Computed values

AM05 predicts that the (100) surface of NbSiSb [P4/nmm] (3.6 Å film) has a density of states within about 0.2 eV of the Fermi level of 1.151 states/eV per atom.

GGA-PBEsol gives a neutral molybdenum monovacancy in Co3MoW2 [Pmm2] (36 atoms per supercell) a density of states within about 0.4 eV of the Fermi level of 1.220 states/eV per atom, a spin polarisation near the Fermi level of -3.36 %, a net spin moment of the cell of 2.159 μB and a largest spin moment on one atom of 0.237 μB.